a-HfO₂/a-SiO₂ stack, interstitial H (charge -1; 1.5 Å into the amorphous SiO2 from the interface; nearest its centre are H at 0.0 Å, Si at 1.5 Å and O at 2.4 Å) in a stack; PBEsol on HSE06 geometries (remark: atoms' shifts narrowly missed their lab check; one small model of the interface); initial-state O 1s binding-energy shift caused by the defect (one atom 2.6 Å from the defect's centre, the higher in value of 2 sorts there): 0.18 eV; initial-state O 1s binding-energy shift caused by the defect (one atom 2.7 Å from the defect's centre, the lower in value of 2 sorts there): -0.49 eV; initial-state O 1s binding-energy shift caused by the defect (one atom 2.7 Å from the defect's centre, the higher in value of 2 sorts there): -0.20 eV; initial-state Si 2p binding-energy shift caused by the defect (one atom 2.9 Å from the defect's centre): -0.37 eV; initial-state O 1s binding-energy shift caused by the defect (one atom 3.0 Å from the defect's centre): -0.24 eV; initial-state O 1s binding-energy shift caused by the defect (one atom 3.3 Å from the defect's centre): -0.12 eV
m-HfO₂(010) between W(110) electrodes, O vacancy (4.4 Å into the monoclinic HfO2(010) from the electrode's outer plane; nearest its centre are O at 2.0 Å, Hf at 2.3 Å and Hf at 2.4 Å) in a stack; PBEsol on r2SCAN geometries (remark: atoms' shifts narrowly missed their lab check; one small model of the interface; a lower structure may be missing); initial-state O 1s binding-energy shift caused by the defect (one atom 2.0 Å from the defect's centre): 0.38 eV; initial-state Hf 4f binding-energy shift caused by the defect (one atom 2.3 Å from the defect's centre): 0.18 eV; initial-state Hf 4f binding-energy shift caused by the defect (one atom 2.4 Å from the defect's centre): 0.15 eV; initial-state Hf 4f binding-energy shift caused by the defect (one atom 2.6 Å from the defect's centre): 0.00 eV; initial-state O 1s binding-energy shift caused by the defect (one atom 2.6 Å from the defect's centre): 0.37 eV; initial-state O 1s binding-energy shift caused by the defect (mean over 2 atoms 2.7 Å from the defect's centre): 0.17 eV